[PBEsol] orthorhombic InMn₂B₂(100) surface (Cmmm), 8.6-Å-thick slab (remark: doubtful): mean distance to the nearest neighbour = 2.041 Å, distance between the film's outermost nuclei = 7.801 Å, shortest distance between two atoms = 1.727 Å
[PBE] tetragonal ReAgO₄(001) surface (I4₁/a), 8.7-Å-thick slab: mean distance to the nearest neighbour = 1.875 Å, distance between the film's outermost nuclei = 7.896 Å, shortest distance between two atoms = 1.731 Å
[PBEsol] orthorhombic ordered Zr₀.₅Ti₀.₅O₂(100) surface (Pmma), 3.9-Å-thick slab: mean distance to the nearest neighbour = 1.896 Å, distance between the film's outermost nuclei = 2.456 Å, shortest distance between two atoms = 1.761 Å
[PBEsol] Sn₂Si₂S₂Te₃Se₃, two-dimensional structure: mean distance to the nearest neighbour = 2.492 Å, height between the outermost atoms = 3.527 Å, lattice constant a = 7.314 Å, lattice constant b = 7.371 Å, mean distance from Se to its 3 nearest neighbours = 2.590 Å, mean distance from Te to its 3 nearest neighbours = 2.794 Å